1. B–O bond cleavage in B(OH)<sub>2</sub>-OSi(OH)<sub>3</sub> (a borosilicate glass cluster model) by H<sub>3</sub>PO<sub>4</sub> in aqueous solution, 1 extra explicit H2O, 1 M etchant, associative mechanism: r2SCAN-D4/SMD//B3LYP-D4 (remark: this method missed its lab check) activation free energy at 25 °C (largest rise from the reactants or any earlier minimum) 40.6 kJ/mol, per-bond log10 TST rate (rate in s⁻¹) for 1 M etchant at T = 25 °C 5.7
2. (0001) face of β-Si<sub>3</sub>N<sub>4</sub> bearing 6.0 NH<sub>2</sub> and 6.0 NH per 100 Å², reaction N-SiH(NMe2)2* + N → N-Si(NMe2)2* + NH (hydrogen abstraction by a radical; following N-H* + SiH(NMe2)3 → N-SiH(NMe2)2* + HNMe2; the grafted Si is bonded to one NH of the surface), simulation cell of area 1.50 nm²: HSE06-D3(BJ)//r2SCAN+rVV10 (remark: not checked against measurements) energy of the separated products relative to the separated reactants 0.41 eV, ΔE<sub>rxn</sub> (separated reactants → separated products, best site found) 0.36 eV, net energy change for adsorption plus surface reaction, starting from separated reactants and excluding product desorption 0.19 eV, volatile by-product desorption energy 0.21 eV
3. bond-breaking step that turns adsorbed SiI<sub>2</sub>OCH(CH<sub>3</sub>)<sub>2</sub> into adsorbed SiIOCH(CH<sub>3</sub>)<sub>2</sub> plus iodine adatom on Si/Ti-terminated Ti<sub>5</sub>Si<sub>3</sub>(0001): rev-vdW-DF2 (remark: this method missed its lab check; the program warned about an electronic state; the barrier may be far too high, as the path may not begin at the reactant's lowest pose) activation barrier relative to the adsorbed reactant 0.58 eV
4. gaseous Fe(CO)5⁻, doublet, in loosely held pieces, anion of: pentacarbonyliron: ωB97X-D3(BJ) zero-point vibrational energy 1.050 eV